Formula & Space group & Case & Functional & Remark & Result \\
\hline
PtAu & P4/nmm, tetragonal & - & r2SCAN meta-GGA & - & electronic density of states near the Fermi level (within about 0.2 eV) 0.895 states/eV per atom; avg. Fermi velocity v$_{F}$ 4.099 10⁵ m/s \\
LaAgGa2Al & I-4m2 & (100) surface, 6.4 Å film & SG4 & - & electronic density of states near the Fermi level (within about 0.2 eV) 0.566 states/eV per atom \\
KNaCu$_{2}$Te$_{2}$(11-20) & P-3m1, trigonal & 11.0 Å thick film & HSE06 hybrid DFT & - & valence band maximum below the vacuum level 4.69 eV \\
MnRuBi$_{2}$P$_{2}$ & Pm, monoclinic & - & DFT (PBEsol) & doubtful: it relaxed to a cell whose proportions differ from the given one's by over 8% & electronic density of states near the Fermi level (within about 0.4 eV) 0.557 states/eV per atom; spin polarization ratio near the Fermi energy -29.15 %; largest local spin magnetic moment μ$_{spin}$ 0.854 μ_B; mixing enthalpy with respect to P2/m MnRuP$_{4}$ and P2/m MnRuBi$_{4}$ 91.02 meV atom⁻¹ \\
La$_{3}$NiAl$_{5}$ & P31m, trigonal & Si on the Al site (9-fold site), 1 in every 15 substituted & BEEF-vdW & doubtful: it includes the strain energy of another functional's geometry & ΔE$_{sub}$ -0.63 eV \\
ScTi2Ga4 & I4/mmm & - & r2SCAN meta-GGA & - & lattice parameter a 6.567 Å; c lattice constant 5.432 Å \\
CaPd$_{6}$As$_{4}$ & P-6m2, hexagonal & Zn on the As site (9-fold site), 1 in every 12 substituted & DFT (PBEsol) & - & ΔE$_{sub}$ -0.60 eV \\
CaRuPd$_{2}$Ga$_{4}$ & R-3m, rhombohedral & neutral Ga on the Pd site, supercell of 32 atoms & DFT (PBEsol) & - & electronic density of states near the Fermi level (within about 0.4 eV) 0.372 states/eV per atom \\
SrSn2Se3 & - & (010) film, about 11 Å thick (on the ordered crystal's own axes), with S for the outermost Se & mTASK & - & calculated VBM–CBM gap 1.82 eV \\
Zr$_{4}$Pt$_{2}$NiPd & Pm, monoclinic & - & SevenNet-l3i5 (machine-learned potential) & - & compression modulus 144 GPa \\
RbBeCl$_{3}$ & Cmc2$_{1}$, orthorhombic & - & TASK & - & orientationally averaged effective hole mass (harmonic average) 2.397 m0 \\
Y2Pd12BiSb & I4/mmm & - & rSCAN & doubtful: it includes the strain energy of another functional's geometry & mixing enthalpy with respect to P4/mmm YPd$_{6}$Sb and P4/mmm YPd$_{6}$Bi 0.045 meV atom⁻¹ \\
Y$_{2}$MnCuC & P4/mmm, tetragonal & - & DFT (PBEsol) & not the ground state & electronic density of states near the Fermi level (within about 0.4 eV) 0.806 states/eV per atom; spin polarization ratio near the Fermi energy -44.30 %; largest local spin magnetic moment μ$_{spin}$ 1.518 μ_B \\
Mg$_{5}$Rh$_{4}$Pt & P4/mmm, tetragonal & - & DFT (PBEsol) & - & elastic stiffness c33 191.3 GPa; elastic stiffness c44 84.84 GPa; ν$_{H}$ 0.290; polycrystalline longitudinal sound velocity 5.108 km s⁻¹; transverse wave speed c$_{T}$ in a polycrystalline solid 2.780 km s⁻¹; Debye characteristic temperature from elastic data 376.5 K \\
BaAg2Al & - & (11-20) film, about 11 Å thick (on the ordered crystal's own axes) & BEEF-vdW & - & electronic density of states near the Fermi level (within about 0.2 eV) 0.772 states/eV per atom \\
Nb$_{2}$Cr$_{3}$Si & P6$_{3}$/mmc, hexagonal & Ta on the Nb site, dopant: Ta, 8.33% & r2SCAN meta-GGA & - & electronic density of states near the Fermi level (within about 0.4 eV) 0.510 states/eV per atom \\
Mg6Pd2Cu & P-3m1 & (11-20) surface, 4.6 Å film & r2SCAN+SOC & doubtful: it includes the strain energy of another functional's geometry & γ$_{surf}$ 0.84 J/m^2 \\
Zr$_{3}$TiIn$_{3}$Se$_{8}$ & R-3m, rhombohedral & neutral Zr vacancy, supercell of 30 atoms & HISS & - & electronic density of states near the Fermi level (within about 0.4 eV) 0.244 states/eV per atom \\
Cs2MnZnF6 & Fm-3m & - & r2SCAN meta-GGA & - & largest local spin magnetic moment μ$_{spin}$ 4.475 μ_B \\
Ni$_{2}$In$_{2}$Bi & P3m1, trigonal & - & HSE06 hybrid DFT & - & electronic density of states near the Fermi level (within about 0.4 eV) 0.374 states/eV per atom \\
ZrPd$_{6}$In & P4/mmm, tetragonal & - & HSE06 hybrid DFT & - & cell volume per atom 16.0 Å^3/atom \\
In3Sn & Pm-3m & neutral Sn-on-In antisite, 32-atom cell & HSEsol & doubtful & electronic density of states near the Fermi level (within about 0.4 eV) 0.468 states/eV per atom \\
InGaAlSb3 & P2 & Ti substituting for In, 1 in 4 & DFT-LDA & doubtful: it includes the strain energy of another functional's geometry & ΔE$_{sub}$ 1.13 eV \\
FeCo$_{5}$Ni$_{2}$(100) & I4/mmm, tetragonal & 5.2 Å thick film & MACE-MPA-0 (machine-learned potential) & - & γ$_{surf}$ 2.43 J/m^2 \\